According to r2SCAN-D4//ωB97X-D3(BJ), the gas-phase ion-pair formation e⁻ + Bi(NH2) → Bi⁺ + NH2⁻ + e⁻ (remark: not checked against measurements; an atom's spin-orbit lowering may be too small) has a 0 K thermochemical threshold energy of 8.91 eV. According to r2SCAN + dilute-defect thermodynamics with r2SCAN vibrations, Si_{Sc} in scandium monosilicide (#63) (remark: not checked against measurements) has a base-10 logarithm of the equilibrium number of defects per lattice site at 400 °C in the stoichiometric compound of -20.4, a log10 of the equilibrium defect site fraction (per lattice site) at 400 °C, 0.2 at.% Sc excess of -45.9 and a log10 of the equilibrium defect site fraction (per lattice site) at 400 °C, 0.2 at.% Si excess of -2.7. At the r2SCAN+rVV10 with HSE06 band edges level, C_{i} in monoclinic arsenic(III) selenide (optimal growth conditions for doping, C at 0 eV on a chemical-potential scale where the pure element is 0) (remark: a lower state may be missing; not checked against measurements) shows a charge-state +2 formation energy (EF at the VB maximum) of 2.12 eV, a charge-state +1 formation energy (EF at the VB maximum) of 2.64 eV, a charge-state 0 formation energy (EF at the VB maximum) of 2.98 eV, a charge-state -1 formation energy (EF at the VB maximum) of 4.10 eV, a charge-state -2 formation energy (EF at the VB maximum) of 5.49 eV and a formation energy with the Fermi level at midgap of 2.98 eV. According to rev-vdW-DF2//r2SCAN+rVV10, the etch step CCl4(g) → CCl3 (near the surface, with no covalent bond to it) + Cl (on 1 Co and 1 Si) (CCl4 breaking its C-Cl bond) on clean Si–Co–Si-terminated CoSi2(111) (1.10 nm² supercell) (remark: not checked against measurements; the path was followed in a higher electronic state) has a ΔE‡ relative to the adsorbed state of 0.17 eV, a saddle-point energy relative to the separated reactants of -0.20 eV, an activation barrier in the reverse direction of 0.43 eV and an overall barrier height, max(Ej − Ei) for state j after state i of 0.17 eV. At the r2SCAN+rVV10 level, rock salt GaN with Sc on 25% of the cation sites (stress-free, one quasi-random Ga36Sc12N48 cell) (remark: this method missed its lab check) shows an energy difference from the wurtzite phase, E − E_wurtzite of 481.6 meV per formula unit. At the rev-vdW-DF2//r2SCAN+rVV10 level, atomic Cl adsorbed on bare α-MoO3(010) (areal density of adsorbates: 0.77 nm⁻²) (remark: not checked against measurements) shows an adsorbate binding energy Eb (more negative = stronger binding) of -0.20 eV and a binding energy relative to ½ Cl2 (negative = more stable than ½ Cl2) of 1.21 eV. At the DFT-r2SCAN level, cobalt diffusion via vacancies in molybdenum mononitride (#62) (on the Mo site, paired with a V_Mo, axes b < c < a) (remark: not checked against measurements; the perfect host can distort, which makes this less sure; activation energies built on it missed their lab check) shows a migration barrier Em (∥ [010]) of 2.29 eV, an upper bound on the migration barrier within the (100) plane of 2.57 eV and a maximum saddle-point energy of the dopant-moving jumps, with the lowest dopant–vacancy pair as zero of 1.09 eV. According to transition-state theory on r2SCAN+rVV10, the reaction Hf(OtBu)4 → Hf(OtBu)3* + OtBu* (Hf(OtBu)4 = tetrakis(tert-butoxo)hafnium) at a full inhibitor layer of aniline (bound by aniline → C6H6N* + ½ H2; 1.9 per nm²) on bare Ru(0001) (1.57 nm² cell, gas at 10 Pa) (remark: not checked against measurements; with estimated vibrations) has a log10 of the first-order pre-exponential factor for reaction of the adsorbed species in s⁻¹ at 250 °C of 13.1 and a log10(k/s⁻¹) from the adsorbed state at 250 °C of 6.3. At the rev-vdW-DF2 level, the sublimation of Nb4F20 (C2/m molecular crystal with 1 formula unit in the primitive unit cell) (remark: this method missed its lab check on differences between like compounds; this functional's sublimation energies depend on the pseudopotentials) shows an energy of sublimation in the static-lattice approximation of 112.8 kJ/mol, a sublimation enthalpy ΔH_sub at 298 K of 108.2 kJ/mol, an energy cost of breaking up the lattice into free molecules without geometry relaxation of 118.1 kJ/mol and a single-molecule energy change on optimisation in vacuo from the solid-state geometry of -5.3 kJ/mol. According to PBEsol + non-self-consistent spin-orbit coupling, a free-standing 1.26 nm diameter [110] nanowire of Pt (Fm-3m) (23 atoms per repeat) has a density of states at the Fermi level of 1.79 states/(eV atom). At the DFT-r2SCAN level, an In atom (bonded to 6 O; 3.31 Å from the defect) at an O vacancy holding two H (charge 0; as two H on metals; the missing O was bonded to 2 In, 1 Ga and 1 Zn; nearest metals Zn at 1.9 Å, In at 2.2 Å, Ga at 2.3 Å, In at 2.6 Å and Zn at 3.1 Å) in a-In–Ga–Zn–O with cation ratio In:Ga:Zn = 2:1:2 (remark: such values missed their lab check, which had only other elements; a learned potential made the glass; includes a lasting rearrangement of the glass) shows a ¹¹⁵In quadrupolar coupling constant C_Q of -139 MHz and a quadrupole asymmetry parameter η of 0.85. At the PBE0-D3(BJ) level, the gas-phase reaction Hf(NMe2)3(NEt2) → Hf(NHEt)(NMe2)3 + C2H4 shows a transition-state imaginary wavenumber (magnitude) of 916 1/cm, a d(C-H) of the breaking bond in the transition state of 1.711 angstrom, a d(N-C) of the breaking bond in the transition state of 1.543 angstrom and a transition-state N-H bond length (bond being formed) of 1.146 angstrom. According to DFT-HSE06, wurtzite Al0.67Sc0.33N doped with O (6.25% of anion sites), charge-compensated by cation vacancies (2.08% of cation sites) (fully relaxed, single Al31Sc16N45O3 SQS, single domain) (remark: not checked against measurements) has a piezoelectric tensor component e33 of 2.36 C/m2, a piezoelectric tensor component e31 of -0.66 C/m2, a piezoelectric tensor component e15 of -0.23 C/m2 and a piezoelectric modulus e31,f of a laterally clamped film of -2.09 C/m2. According to r2SCAN+rVV10, dichlorobis(cyclopentadienyl)hafnium adsorbed on a full inhibitor layer of acetylacetone (enol) (bound by Hacac → C5H7O2* + ½ H2; 2.7 per nm²), less one molecule per cell, on clean Cu(111) (surface cell area 1.48 nm²) (remark: the inhibitors move aside, over an unknown barrier) has a minimum Cl(molecule)–Cu(surface) distance of 3.23 angstrom, an elevation of the precursor's Hf above the highest non-hydrogen atom of the undisturbed layer of 1.0 angstrom and a net Bader charge of the adsorbed molecule of -0.09 e. At the r2SCAN on r2SCAN+rVV10 geometries level, reacted SiCl4 (split into Cl3Si (on Rh) and Cl (on Rh)) on clean Rh(111) (adsorbed at an areal density of 1.01/nm²) (remark: other products may be lower) shows a post-adsorption work function φ of 5.13 eV. According to r2SCAN with spin–orbit coupling, TaMo2B2 (P4/mbm) (r2SCAN structure) has a vF (Fermi-surface average) of 5.30 ×10⁵ m/s. At the r2SCAN+rVV10 level, substitutional Cr–S vacancy complex, with Cr at the W site, in freestanding monolayer 2H-WS2 (remark: a lower bound, as the guest's own compounds aren't counted; not checked against measurements) shows a defect formation energy in the neutral charge state, W-rich limit, bulk bcc Cr as the Cr reservoir of 2.54 eV and a defect formation energy in the neutral charge state, S-rich limit, bulk bcc Cr as the Cr reservoir of 1.27 eV. According to r2SCAN+rVV10, a substrate-free HfO2 film with a thickness of 5 cation layers, cut parallel to the (111) plane of the polar Pca21 crystal (clean slab with relaxed in-plane lattice vectors, areas from the initial (as-cut) cell, polar axis along [001]) (remark: not checked against measurements) has a cation Bader charge averaged over cation layer 1 (layer 1 at the positive polar face) of 2.63 e, a cation Bader charge averaged over cation layer 2 (layer 1 at the positive polar face) of 2.66 e, a cation Bader charge averaged over cation layer 3 (layer 1 at the positive polar face) of 2.66 e, a cation Bader charge averaged over cation layer 4 (layer 1 at the positive polar face) of 2.66 e and a cation Bader charge averaged over cation layer 5 (layer 1 at the positive polar face) of 2.64 e. At the DFT-HSE06 level, O_{N} in β-trisilicon tetranitride (most stable geometry for each charge state) (remark: a doubtful state; not checked against measurements) shows a lowest principal value of the force dipole tensor at defect charge q = -1, Fermi level at the top of the valence band (positive when it dilates the crystal) of -2.6 eV, a middle principal elastic dipole moment at charge -1, Fermi level at VBM (sign convention: positive expands the crystal) of 1.0 eV and a largest elastic dipole eigenvalue at charge -1, Fermi energy at the valence-band maximum (positive if the lattice expands) of 9.7 eV. According to harmonic transition-state theory on RPBE//rev-vdW-DF2, the reaction IrO(cod)* → Ir(cod)* + O* on Ir(111) (cod: 1,5-cyclooctadiene) has a log10 of the forward rate constant in s⁻¹ at 200 °C of 13.0, a log10 of the forward rate constant in s⁻¹ at 300 °C of 13.0, a log10 of the forward rate constant in s⁻¹ at 400 °C of 13.0 and a 300 °C reverse rate constant per site at unit coverages, log10(k/s⁻¹) of 9.4. According to DFT-r2SCAN, 4H-SiC (P63mc) at a substitutional Te doping level of 7.6×10²⁰/cm³ (1.56% of Si lattice sites) (charge-neutral periodic doping, hexagonal site bonded to 4 carbon atoms, cell fixed to the undoped r2SCAN lattice, dopant site symmetry 3m, no spin-orbit interaction) (remark: not checked against measurements; another form is close in energy, and other methods may prefer it; one dopant per cell can't show mixed charge states) has a free carriers per dopant in the host bands of 0.00. At the HSE06 on r2SCAN+rVV10 geometries level, MgO in the B1 (NaCl) phase ((111) film at 0% biaxial strain, space group Fm-3m) (remark: not checked against measurements) shows a theoretical Eg of 6.66 eV. At the transition-state theory on PBE0-D3(BJ) level, the gas-phase reaction Ga(NMe2)3 + NH3 → Ga(NH2)(NMe2)2 + HNMe2 (remark: not checked against measurements; the saddle lies below the separated products; the barrier from the reactants' complex may be much higher) shows a log10 of the reaction frequency per molecule (s⁻¹) in 100 Pa of co-reactant at 200 °C of 3.3, a log10 of the reaction frequency per molecule (s⁻¹) in 100 Pa of co-reactant at 300 °C of 3.2 and a log10 of the reaction frequency per molecule (s⁻¹) in 100 Pa of co-reactant at 400 °C of 3.1. According to DFT-r2SCAN, an O atom (neighbours Zn at 2.05 Å (which has 5 O), In at 2.11 Å (4 O), In at 2.28 Å (6 O), In at 2.32 Å (4 O); 2.62 Å from the defect) at an O vacancy holding two H (charge 0; as two H on metals; the missing O was bonded to 4 In; nearest metals In at 2.1 Å, In at 2.2 Å, In at 2.2 Å, In at 2.3 Å and Zn at 3.5 Å) in indium zinc oxide (amorphous, 1 In per 1 Zn) (remark: such values missed their lab check; a learned potential made the glass) has an oxygen-17 quadrupolar coupling C_Q of 2.32 MHz and a quadrupole asymmetry parameter η of 0.25. According to optB86b-vdW on r2SCAN geometries, Ru in solid solution in ditantalum carbide (#164) (rich limits from the elemental reference phases or the onset of spontaneous vacancy formation, neglecting secondary compound phases) (remark: the same calculation in r2SCAN missed its lab check; this route is in doubt) has an activation energy for Ta-vacancy-mediated diffusion at equilibrium under Ta-rich conditions, referenced to the most stable site of 7.90 eV and a Q (V_Ta mechanism, equilibrium, C-rich, from the most stable site) of 6.90 eV. According to ωB97X-D3(BJ), gaseous Rh(acac)(C2H4)2⁺ (doublet, cation of: (acetylacetonato)bis(ethylene)rhodium) has a Hirshfeld charge of the rhodium atom of 0.61 e, a net Hirshfeld charge on the acetylacetonato ligand of 0.02 e, a Hirshfeld charge on each ethylene ligand of 0.19 e, a Hirshfeld spin population on the Rh atom of 0.95, a Hirshfeld spin population on the acetylacetonato ligand of 0.04 and a Hirshfeld spin population on each ethylene ligand of 0.01. According to RPBE//rev-vdW-DF2, zinc(II) oxide (remark: not checked against measurements; has imaginary modes) has a heat of formation of -1.30 eV/atom. When it is measured, the formation enthalpy is -83.2 kcal/mol (wurtzite). According to PBE0-D3(BJ)/SMD//B3LYP-D4 with no outer waters, the ligand exchange reaction [Fe(H2O)6]³⁺ + C2H4NO2⁻ → [Fe(C2H5NO2)(OH)(H2O)4]²⁺ + H2O in water (ligand, in any protonation state: glycinate) (remark: the same calculation in ωB97M-V/SMD missed its lab check; the method's mean absolute error on like measurements is 8.8 log units) has a log10 K_assoc at T = 25 °C of 25.6. According to ωB97M-V//ωB97X-D3(BJ), gaseous GaMe3(C2H4) (name: (ethylene)trimethylgallium) has a C-centred 2p character of the orbital holding the additional electron in the structurally relaxed anion of 84 %, a Ga-centred 4p character of the orbital holding the additional electron in the structurally relaxed anion of 4 % and a root-mean-square orbital radius r_rms of the excess electron (relaxed anion) of 1.9 angstrom. At the DFT-r2SCAN level, substitutional N at the O site in a-InGaZnO with In:Ga:Zn = 10:1:1 (at an O site originally bonded to In at 2.08 Å, Zn at 2.09 Å, In at 2.11 Å, In at 2.52 Å, Fermi level at the conduction band minimum, against ½N2 and ½O2) (remark: a learned potential made the glass; not checked against measurements, and a related check on crystals missed; a single hole may be bound too weakly; one site in one model; may include the glass's own relaxation) shows a formation energy in charge state 0 of 4.75 eV. At the transition-state theory on optB88-vdW//r2SCAN+rVV10 level, the reaction MoO2(acac)2 → MoO(acac)2* + O* (MoO2(acac)2 = bis(acetylacetonato)dioxomolybdenum) at a full inhibitor layer of acetylacetone (enol) (bound by Hacac → C5H7O2* + ½ H2; 3.3 per nm²) on bare Mo(110) (1.54 nm² cell, gas at 10 Pa) (remark: not checked against measurements; from a constrained structure, not a true saddle; the inhibitors move aside, over an unknown barrier; the top may be a constrained point on the way into the layer; with estimated vibrations) shows an activation energy of the reaction from the adsorbed state, from the local Arrhenius slope at 250 °C of 1.29 eV, a log10(k/s⁻¹) from the adsorbed state at 250 °C of -0.4, a log10 kr (reverse reaction, kr in s⁻¹) at 250 °C of 8.0 and a log10 of the one-way (forward) rate per site in s⁻¹ at 250 °C, with no reverse reaction of -5.4. At the HSE06 on r2SCAN geometries level, B dopant on the Si sublattice at the C core of the 30° Shockley partial on the basal plane in carborundum (#186) (4H polytype, Burgers vector 1/3⟨1-100⟩, line along ⟨11-20⟩, glide plane (0001), core structure: glide set, with its core atoms paired along the line, one defect per 12.3 Å of line) (remark: the same calculation in r2SCAN missed its lab check in Si) shows a dislocation binding energy for a Fermi level 0.46 eV above the valence band maximum, positive if attractive of 0.83 eV and a dislocation binding energy for a Fermi level 2.39 eV above the valence band maximum, positive if attractive of 0.26 eV.